compound & symmetry & system & experiment & method & remark & surface energy per unit area [J m⁻²] \\
\hline
rock-salt HfN & Fm-3m & (001) surface, 6.8 Å film & - & PBE+rVV10L & doubtful: it includes the strain energy of another functional's geometry & 1.80 \\
elemental manganese(311) surface & Fm-3m, No. 225 & t_film = 13.6 Å & - & PBEsol & doubtful & 3.66 \\
CoNi intermetallic & R-3m, No. 166 & (10-10) surface plane, t_film = 4.9 Å & - & PBEsol & - & 2.79 \\
scandium aluminum nitride (ScAlN2) & P4/mmm, No. 123 & (110) surface plane, t_film = 15.0 Å & - & r2SCAN+D3(BJ)-ATM & - & 1.32 \\
cadmium zinc sulfide (Cd2ZnS3) & P3m1, No. 156 & (11-20) surface plane, t_film = 8.1 Å & - & PBEsol & doubtful: it includes the strain energy of another functional's geometry & 0.39 \\
EuO & Fm-3m & (110) surface, 8.8 Å film & - & MACE-MPA-0 (machine-learned potential) & - & 1.00 \\
ZrNiSi2 & Pmn21 & (010) surface, 11.4 Å film & - & PBE & - & 2.04 \\
zinc-blende cadmium monoxide(110) surface & - & t_film = 5.4 Å & CdO (Fm-3m): mean surface energy = 0.5 J/m² (rough surface enthalpy from heat of dissolution of powder, heat of solution calorimetry) & PET-OMAD-S (machine-learned potential) & - & 0.86 \\
TaW intermetallic & Cmmm, No. 65 & (100) surface plane, t_film = 4.9 Å & - & SevenNet-0 (machine-learned potential) & - & 3.45 \\
Nb2CN(11-20) surface & P3m1, No. 156 & t_film = 8.1 Å & - & PBEsol & - & 1.71 \\
Te2As2S(010) surface & C2/m, No. 12 & t_film = 3.9 Å & - & PET-OMat-S+D3(BJ) (machine-learned potential) & - & 0.33 \\
CsBSe3(001) surface & P21/c, No. 14 & t_film = 6.1 Å & - & PBE & - & 0.16 \\